DFT results

Pt2PdFe9 [P4/mmm], -0.5% uniaxial strain along [001] by DFT (r2SCAN) → magnetic moment 2.26 μB/atom
Cr2OSBr2 [Pmmn], 1 GPa by PBE0 → magnetic moment 1.00 μB/atom
Sb2Se2Te [R-3m], +2% strain along [11-20], no Poisson relaxation by rVV10 → energy relative to the unstrained cell 2.840 meV/atom, uniaxial stress, positive in tension 1.483 GPa
AgInSn [C2/m], +2% uniaxial strain along [001], other dimensions held by DFT-LDA → density of states within about 0.2 eV of the Fermi level 0.473 states/eV per atom
CrFeIr2 [Pmmm] by TM (remark: doubtful: it relaxed to a cell whose proportions differ from the given one's by over 8%) → magnetic moment 0.50 μB/atom
MgZrS2 [P63/mmc], lattice parameters set to MgZrSe2 values by DFT (r2SCAN) → theoretical smallest direct gap 0.984 eV
Hf2NbMo3 [R-3m] by mBEEF → theoretical band gap 0.00 eV
Na2ZnSiSe4 [I-4] by PET-OMAD-S+D3(BJ) (machine-learned potential) (remark: doubtful: it relaxed to a cell whose proportions differ from the given one's by over 8%; without LO-TO splitting) → highest zone-center phonon 430 cm-1
SbCl5 [P21/c] by rVV10 → electron effective mass 0.72 m_e
Ba2PbBr3I3 [P-62m] by DFT (r2SCAN) → theoretical band gap 3.27 eV
BaHfAsPO8 [Cm] by DFT (PBEsol) → volume 15.2 Å³/atom
In3S4 [Cmmm], lattice parameters set to Sc3S4 values by DFT (r2SCAN) → elastic Debye temperature 362.4 K
AlMo3 [Immm] by EAM (force field) (remark: without LO-TO splitting) → highest zone-center phonon 315 cm-1
Ti3ZrRu4 [C2/m] by DFT (PBEsol) → formation energy -0.70 eV/atom
Hf3ScAs2 [P-4m2] by rSCAN (remark: doubtful: it includes the strain energy of another functional's geometry) → formation energy -0.80 eV/atom
Ca2Au5Al2 [P4/mmm], +1% biaxial strain in the (100) plane, other dimensions held by DFT (PBEsol) (remark: doubtful) → density of states within about 0.2 eV of the Fermi level 0.424 states/eV per atom